Calculated properties

Crystal & Symmetry & Case & Functional & Remark & Result \\
\hline
BN & F-43m & O on N's site, charge +1, no free-carrier scattering, 1e20 defects/cm³ & PBEsol (partly with r2SCAN force constants) + T-matrix and Boltzmann transport & the same calculation in r2SCAN missed its lab check on dopants that give free carriers; the defect's scattering is probably a little low & mean inverse phonon lifetime at 3 THz from defect-induced force-constant changes alone 0.014 ns⁻¹; mean inverse phonon lifetime at 4 THz from defect-induced force-constant changes alone 0.046 ns⁻¹; mean inverse phonon lifetime at 6 THz from defect-induced force-constant changes alone 0.26 ns⁻¹; mean inverse phonon lifetime at 8 THz from defect-induced force-constant changes alone 0.93 ns⁻¹; mean inverse phonon lifetime at 12 THz from defect-induced force-constant changes alone 6.9 ns⁻¹; mean inverse phonon lifetime at 16 THz from defect-induced force-constant changes alone 36 ns⁻¹ \\
reaction Ti(Cp)* → Ti* + (Cp)* on Al-terminated Al3Ti(110) & - & - & harmonic transition-state theory on optB88-vdW//rev-vdW-DF2 & the same calculation in rev-vdW-DF2 missed its lab check on barriers & log10 k$_{f}$(200 °C) in s⁻¹ -12.1; log10 k$_{f}$(300 °C) in s⁻¹ -7.7; log10 k$_{f}$(400 °C) in s⁻¹ -4.7; log10(k$_{rev}$/s⁻¹) at 300 °C, per site at unit coverages 8.8 \\
single In atom on freestanding 1T-SnS$_{2}$ monolayer with one S vacancy in the top S layer & - & adsorbed from below & r2SCAN+rVV10 & - & net Bader charge of In 0.71 e; Hirshfeld moment on In 0.02 μ_B; spin moment of the whole cell (N↑ − N↓) 1 μ_B; shortest In-S distance 2.80 angstrom \\
free pair of neutral oxygen and calcium atoms & - & lowest-energy state found, classical scattering from the repulsive branch, as a function of c.m. collision energy & scalar-relativistic r2SCAN & not checked against measurements & momentum-transport cross section for collisions at 100 eV 2.05 Å²; momentum-transport cross section for collisions at 300 eV 1.22 Å²; momentum-transport cross section for collisions at 1000 eV 0.559 Å²; momentum-transport cross section for collisions at 3000 eV 0.223 Å² \\